* Ba2TaSnO6 (space group P4/mmm), hydrogen replacing oxygen (H(O)) (next to 2 Ta), 16.7% H: DFT-PBEsol unit cell dimension a 4.197 Å, unit-cell parameter c 8.319 Å, mean dopant-site bond length (CN = 2) 2.124 Å, relative change in volume per atom 1.411 %
* Al3AsP2 (space group P3m1), neutral aluminum-on-phosphorus antisite (Al(P)) (site 2 of 2), 24-atom cell: DFT (LDA) calculated E_gap (HOMO-LUMO) 0.000 eV
* PbGeBr2I2 (space group P2/m): rVV10 bulk modulus B 19 GPa
* Na2CdSiO4 (space group C2221), neutral helium interstitial defect (He(i)), 32-atom cell, from the pure elements: LAK (remark: doubtful: it includes the strain energy of another functional's geometry) E_f 0.47 eV
* SnGeSe2 (space group P21/m), free-standing 2D crystal, 1 layer: DFT (LDA) VBM depth below vacuum 5.17 eV
* VCr2Se2Te4 (space group C2/m), sheet, 1 layer: rVV10 largest local magnetic moment (spin contribution) 2.493 Bohr magnetons
* Mg2GeSiN4 (space group Pc), neutral N vacancy (site 4 of 4), 32-atom cell: DFT (LDA) net spin magnetization integrated over the cell 0.999 Bohr magnetons, largest local magnetic moment (spin contribution) 0.137 Bohr magnetons
* MoPt2-type WPt2, neutral tungsten-site vacancy (V(W)), 27-atom cell, Pt-rich: DFT-PBEsol E_f 1.63 eV
* (11-20) Ge2SiC surface (space group P3m1), 5.4 Å film: PET-OMAD-S (machine-learned potential) surface formation energy 0.94 J/m²
* Ni, (0001) surface slab, about 8 Å thick, with Fe for the outermost Ni: WC net spin moment 1.57 Bohr magnetons per atom
* ZrMoSe4 (space group P-6m2), neutral oxygen interstitial defect (O(i)), 24-atom cell, from the pure elements: DFT-PBE (remark: doubtful: it includes the strain energy of another functional's geometry) E_f -2.27 eV
* (100) Cu3In2AlO6 surface (space group C2/m), 10.1 Å film: r2SCAN+rVV10 CBM depth below vacuum 4.42 eV
* BN (space group F-43m), (110) surface, 15.3 Å film: HSE06@PBE calculated E_g 4.00 eV; vs experiment: bulk BN (cubic, F-43m): band gap = 6.36 eV (indirect)
* (11-20) Ti4CrFe2Ni surface (space group R3m), 8.5 Å film: DFT-PBE (remark: doubtful) surface formation energy 2.34 J/m²
* In3Ga3PAs5 (space group P3m1), neutral indium-site vacancy (V(In)) (site 3 of 3), 36-atom cell, from the pure elements: PET-OMat-S+D3(BJ) (machine-learned potential) E_f 2.48 eV
* Ta2O5 (space group Cmmm), P substituting for O (site 1 of 3), 1 in 20: DFT-PBEsol calculated widest DOS gap near the Fermi level E_F 0.705 eV, calculated E_gap (HOMO-LUMO) 0.000 eV; vs experiment: undoped Ta2O5 (phase not stated): band gap = 3.9 eV